First-principles data

Formula, Space group, Case, Theory, Remark, Result
AgAuF4, Fmmm, "K substituting for Ag, 1 in 4", HSE06@PBE, doubtful, calculated largest eigenvalue gap in the neighborhood of the Fermi level 3.210 eV
BiSbSeTe2, R3m, "sheet, 2 layers", revPBE+D3(BJ), doubtful, ionization energy 4.96 eV
ScZnInO4(11-20) surface, #160, 5.1 Å thick layer, r²SCAN, -, ionization energy 5.59 eV
ZrTiHf4S12, -, atomically thin sheet, optB88-vdW, -, enthalpy of mixing from the two-dimensional end members ZrHf2S6 and TiHf2S6 of the same structure type 2.424 meV atom⁻¹
PtCu2, #11, -, PET-OMAD-S (machine-learned potential), -, cell volume per atom 12.7 Å³/atom
TiTaSiGe(010) surface, #8, 5.3 Å thick layer, GGA-PBE, -, density of states within about 0.2 eV of the Fermi energy 0.830 states/eV per atom
BaSrTi2O6, #8, "Sn_{Ti} (site 1 of 2), 1 out of 6", GGA-PBEsol, -, a 5.615 Å; b-axis length 5.612 Å; length of lattice vector c 7.977 Å; average nearest-neighbor distance at the 6-coordinate dopant site 2.050 Å; relative change in volume per atom 1.980 %
CdInAlO4, R3m, -, GGA-PBE, doubtful, one-third of the trace of the high-frequency dielectric tensor 4.686; polarization-averaged long-wavelength refractive index 2.165
V2NbTa2C5, Immm, -, SevenNet-l3i5 (machine-learned potential), without LO-TO splitting, ω_max(Γ) 670 1/cm
InAlS3, #161, -, PET-OMat-S (machine-learned potential), -, elastic stiffness constant C44 28.99 GPa; Γ-point frequency of the computational cell's topmost phonon branch 347.9 1/cm; Poisson's ratio νH in the Hill approximation 0.310; polycrystalline longitudinal elastic wave velocity vl 5.631 km/s; vt (polycrystal) 2.956 km/s; Debye temperature from elastic constants 363.1 K
PtTe, R-3m, -, rev-vdW-DF2, -, density of states within about 0.2 eV of the Fermi energy 0.485 states/eV per atom; ⟨vF⟩ 8.182 10⁵ m/s
marcasite-type RuAs2, Pnnm, "(100) surface, 13.6 Å film", GGA-PBEsol, -, surface energy γ 2.31 J m⁻²